compound; system; method; remark; result
an O vacancy near the interface of amorphous HfO2 on amorphous InGaZn4O7; 2.7 Å into the amorphous InGaZn4O7 from interface 1, total charge 0, reaction: the O vacancy + H2 → 2 H on its cations; RPBE; "one path at one site in one model; may include a change elsewhere in the stack; not checked against measurements"; "transition-state energy relative to the isolated neutral site and gas-phase H2 2.35 eV; final-state energy relative to the isolated neutral site and gas-phase H2 1.51 eV"
an O vacancy near the interface of amorphous SiO2 on amorphous InGaZnO4 (model 2); 1.3 Å into the amorphous InGaZnO4 from interface 2, total charge 0, reaction: the O vacancy + H2 → 2 H on its cations; DFT (r2SCAN); "one path at one site in one model; an end point may not be fully relaxed; more than one step, with one saddle converged; not checked against measurements"; transition-state energy relative to the isolated neutral site and gas-phase H2 1.63 eV
an O vacancy near the interface of monoclinic HfO2(001) on amorphous SiO2; 6.0 Å into the amorphous SiO2 from interface 1, total charge 0, reaction: Si-Si + H2 → Si-H + H-Si; DFT (r2SCAN); "one path at one site in one model; an end point may not be fully relaxed; not checked against measurements"; "transition-state energy relative to the isolated neutral site and gas-phase H2 2.52 eV; final-state energy relative to the isolated neutral site and gas-phase H2 0.01 eV"
a-HfO2/a-Al2O3 interface with a nearby oxygen vacancy; 0.1 Å into the amorphous Al2O3 from interface 1, total charge 0, reaction: the O vacancy + H2 → 2 H on its cations; DFT (r2SCAN); "one path at one site in one model; more than one step, with one saddle converged; a lower spin state wasn't relaxed; not checked against measurements"; transition-state energy relative to the isolated neutral site and gas-phase H2 0.62 eV